First-principles data

* SiO2 on Si0.75Ge0.25(001) coherently strained to Si, Si dangling bond (backed by two Si and one Ge, a centre of the Pb family) near the interface, at a depth of 0.9 Å in the Si0.75Ge0.25 from interface 1: HSE06 (remark: one site in one model) total spin moment in charge state -1 0.00 μB, minimum bond length at the Si atom (Si–Si bond), charge state -1 2.311 angstrom, intrinsic atomic orbital charge, Si atom, q = -1 -0.28 e
* vacancy of P in free-standing monolayer phosphorene: HSE06 (remark: such sites, shapes and spins missed their lab check) net magnetic moment from spin at q = +1 0.0 μB, net magnetic moment from spin at q = 0 1 μB, net magnetic moment from spin at q = -1 0.0 μB
* interstitial C inside the layer in free-standing monolayer 1T-SnS2: HSE06 (remark: the same atoms are lower as another defect; such sites, shapes and spins missed their lab check) net magnetic moment from spin at q = +2 0.0 μB, distance from C to the nearest S atom, charge state q = +2 1.84 angstrom, q_Bader(C), charge state +2 -0.54 e, net magnetic moment from spin at q = +1 1 μB, distance from C to the nearest S atom, charge state q = +1 1.83 angstrom, q_Bader(C), charge state +1 -0.54 e
* interstitial H near the a-SiO2/a-InGaZnO4 interface, depth of 5.3 Å in amorphous InGaZnO4 from interface 1, 1 O neighbor(s) in charge state +1, 1 Ga neighbor(s) in charge state -1: HSE06 (remark: one site in one model) total spin moment in charge state +1 0.00 μB, minimum bond length at the H atom (H–O bond), charge state +1 0.967 angstrom, intrinsic atomic orbital charge, H atom, q = +1 0.35 e
* an O vacancy with added S near the interface of amorphous HfO2 on amorphous In3GaZn2O8, 0.1 Å into the amorphous HfO2 from interface 1: HSE06 (remark: one site in one model) total spin moment in charge state 0 0.00 μB, minimum bond length at the S atom (S–Zn bond), charge state 0 2.218 angstrom, intrinsic atomic orbital charge, S atom, q = 0 -0.76 e
* h-BN (monolayer, free-standing), defect: Ge_N: HSE06 (remark: such sites, shapes and spins missed their lab check) net magnetic moment from spin at q = +1 0.0 μB, distance from Ge to the nearest B atom, charge state q = +1 2.07 angstrom, q_Bader(Ge), charge state +1 0.39 e, net magnetic moment from spin at q = 0 1 μB, distance from Ge to the nearest B atom, charge state q = 0 2.00 angstrom, q_Bader(Ge), charge state 0 0.26 e
* Ta_Hf in free-standing monolayer 1T-HfSe2: HSE06 (remark: such sites, shapes and spins missed their lab check) net magnetic moment from spin at q = -1 2 μB, distance from Ta to the nearest Se atom, charge state q = -1 2.64 angstrom, q_Bader(Ta), charge state -1 1.72 e, net magnetic moment from spin at q = -2 3 μB, distance from Ta to the nearest Se atom, charge state q = -2 2.67 angstrom, q_Bader(Ta), charge state -2 1.63 e
* silicon vacancy (V_Si) in the vicinity of the Si(110)-SiO2 interface, 1.0 Å into the Si from interface 1, at a site bonded to 1 O + 3 Si: HSE06 (remark: one site in one model) total spin moment in charge state 0 0.00 μB, closest O···Si approach across the vacancy at charge state 0 1.68 angstrom
* unsaturated bond on a C atom bonded to three Si atoms, close to the interface of SiO2 on the polar faces of 4H-SiC, model 2, at a depth of 1.0 Å in 4H-SiC, measured from interface 2 between its C face (000-1) and SiO2: HSE06 (remark: one site in one model) total spin moment in charge state +1 0.00 μB, minimum bond length at the C atom (C–Si bond), charge state +1 1.863 angstrom, intrinsic atomic orbital charge, C atom, q = +1 -0.60 e
* substitutional defect Si_Te in an unsupported 2H-MoTe2 sheet one monolayer thick: HSE06 (remark: such sites, shapes and spins missed their lab check) net magnetic moment from spin at q = +1 1 μB, distance from Si to the nearest Mo atom, charge state q = +1 2.42 angstrom, q_Bader(Si), charge state +1 0.20 e, net magnetic moment from spin at q = 0 0.0 μB, distance from Si to the nearest Mo atom, charge state q = 0 2.42 angstrom, q_Bader(Si), charge state 0 0.22 e
* an N dangling bond (backed by two Si) with added H near the interface of SiO2 on Si3N4, 2.9 Å into the amorphous Si3N4 from interface 2: HSE06 (remark: one site in one model) total spin moment in charge state 0 0.00 μB
* an extra Li atom in hydrogenated amorphous silicon, with 10% H, charge +1, mean over cells: r2SCAN (remark: a learned potential made the glass; a saddle is unconfirmed) total spin moment at the transition state (TS) of the hop 0 μB, Li nearest-neighbor distance at the top of the migration barrier 2.13 angstrom, network deformation energy of the glass in the activated state of the diffusion hop -0.05 eV
* near-interfacial (V_O + H) defect in the a-Al2O3/bixbyite In2O3(001) heterostructure, 1.2 angstroms inside the Al2O3 (amorphous) from interface 1: HSE06 (remark: one site in one model; the passivant doesn't stay bonded at the defect; its depth differs with its charge) total spin moment in charge state +3 0.00 μB, minimum bond length at the H atom (H–O bond), charge state +3 0.970 angstrom, intrinsic atomic orbital charge, H atom, q = +3 0.39 e
* Re_Zr substitutional defect in freestanding single-layer β-ZrNCl: HSE06 (remark: the spin is unsure; such sites, shapes and spins missed their lab check) net magnetic moment from spin at q = -1 0.0 μB
* substitutional defect P_Te in an unsupported 2H-WTe2 sheet one monolayer thick: HSE06 (remark: such sites, shapes and spins missed their lab check) net magnetic moment from spin at q = -1 0.0 μB, distance from P to the nearest W atom, charge state q = -1 2.44 angstrom, q_Bader(P), charge state -1 -0.71 e
* O vacancy with added F near the interface of La-doped HfO2/SiO2 on Si(001), 0.2 Å into the amorphous HfO2 from interface 2, the first interface of SiO2 with HfO2: HSE06 (remark: one site in one model) total spin moment in charge state +1 0.00 μB, minimum bond length at the F atom (F–Si bond), charge state +1 1.66 angstrom, intrinsic atomic orbital charge, F atom, q = +1 -0.48 e
* an N vacancy near the interface of pseudomorphic Al0.25Ga0.75N on GaN(0001), 1.0 Å into the Al0.25Ga0.75N from interface 1, the Ga face, (0001), of GaN against Al0.25Ga0.75N, at a site bonded to 4 Ga: HSE06 (remark: one site in one model) total spin moment in charge state 0 1 μB, shortest distance between Ga atoms on opposite sides of the vacancy, charge state 0 2.92 angstrom, maximum on-site spin moment from Hirshfeld partitioning, on Ga, charge state 0 0.14 μB
* one S atom on free-standing pristine hexagonal bilayer SiO2, where it lands: rev-vdW-DF2 on r²SCAN+rVV10 geometries net spin magnetic moment μs 2 μB
* vacant O site near the boundary between non-crystalline HfO2 and non-crystalline InGaZn4O7, site in the amorphous InGaZn4O7 film, 5.1 Å off interface 2, bonds to 2 gallium and 2 zinc: HSE06 (remark: one site in one model; the defect moves or rebonds away from this site) total spin moment in charge state +1 1 μB, closest Ga···Zn approach across the vacancy at charge state +1 2.72 angstrom, maximum on-site spin moment from Hirshfeld partitioning, on Ga, charge state +1 0.24 μB
* an adatom of S on free-standing monolayer SnS (puckered): HSE06 (remark: such sites, shapes and spins missed their lab check) net magnetic moment from spin at q = +2 0.0 μB, net magnetic moment from spin at q = +1 1 μB, net magnetic moment from spin at q = 0 0.0 μB, net magnetic moment from spin at q = -1 1 μB, net magnetic moment from spin at q = -2 0.0 μB
* substitutional defect Mn_Mo in an unsupported 2H-MoSe2 sheet one monolayer thick: HSE06 (remark: such sites, shapes and spins missed their lab check) net magnetic moment from spin at q = -2 3 μB, distance from Mn to the nearest Se atom, charge state q = -2 2.46 angstrom, q_Bader(Mn), charge state -2 1.05 e
* Sb_Sn defect in a free-standing SnO monolayer: HSE06 (remark: such sites, shapes and spins missed their lab check) net magnetic moment from spin at q = +1 0.0 μB, distance from Sb to the nearest O atom, charge state q = +1 2.01 angstrom, q_Bader(Sb), charge state +1 1.91 e, net magnetic moment from spin at q = 0 1 μB, distance from Sb to the nearest O atom, charge state q = 0 2.04 angstrom, q_Bader(Sb), charge state 0 1.32 e
* oxygen vacancy near the interface of (0001)-oriented GaN with Al2O3, N-face (000-1) GaN/a-Al2O3 interface 2, site 1.1 Å into the Al2O3, bonded to 3 Al: HSE06 (remark: one site in one model) total spin moment in charge state +1 1 μB, shortest distance between Al atoms on opposite sides of the vacancy, charge state +1 3.10 angstrom, maximum on-site spin moment from Hirshfeld partitioning, on Al, charge state +1 0.27 μB
* V_O–N complex near the a-Al2O3/a-In3GaZn2O8 interface, 0.4 angstroms inside the Al2O3 (amorphous) from interface 2: HSE06 (remark: one site in one model) total spin moment in charge state +3 2 μB, minimum bond length at the N atom (N–O bond), charge state +3 1.233 angstrom, intrinsic atomic orbital charge, N atom, q = +3 -0.20 e, maximum on-site spin moment from Hirshfeld partitioning, on N, charge state +3 1.15 μB